Simulation summary

Calculations on Na<sub>2</sub>YInSe<sub>4</sub> (P2/m) with HSE yield a theoretical VBM–CBM gap of 1.62 eV.